{"compound": "Mg4 Ni1 Rh1(110) slab", "space_group": "P4/mmm", "system": "film 11.0 angstroms in thickness", "method": "LDA", "work function Φ [eV]": 4.19}
{"compound": "As1 Cl1 Se1", "space_group": "C2/m", "system": "nanosheet, thickness of 3 layers", "method": "HSE12", "calculated electronic band gap [eV]": 1.89}
{"compound": "Ir2 Si2 U1(100) slab", "space_group": "P4/nmm", "system": "film 6.1 angstroms in thickness", "method": "PBEsol", "remark": "not the ground state", "surface energy per unit area [J m⁻²]": 2.18}
{"compound": "Ba1 Ga2 In2 Mg1", "space_group": "P-3m1", "method": "HSE06", "remark": "doubtful: it includes the strain energy of another functional's geometry", "heat of formation [eV/atom]": -0.32}
{"compound": "Sc3NiAl3Si2", "space_group": "P-62m", "method": "PBEsol", "heat of formation [eV/atom]": -0.78}
{"compound": "Ti5RhCo4", "space_group": "P4/mmm", "method": "HSE06", "electronic DOS in a window of about ±0.2 eV centered on the Fermi energy [states/eV per atom]": 0.369, "spin polarisation of the electronic states near the Fermi level [%]": 56.50, "maximum atom-resolved spin moment [μ_B]": 1.728}
{"compound": "As2 La3 P1(100) slab", "space_group": "Immm", "system": "film 8.6 angstroms in thickness", "method": "r²SCAN", "surface energy per unit area [J m⁻²]": 1.19}
{"compound": "α-NiMoO₄", "system": "Ga_{Ni} (site 1 of 2), 1-in-4 replacement", "method": "PBEsol", "substitution energy [eV]": -1.92}